DFT results

crystal  space group  theory  E<sub>f</sub> [eV/atom]
TbLiS<sub>2</sub>  R-3m  r²SCAN  -2.1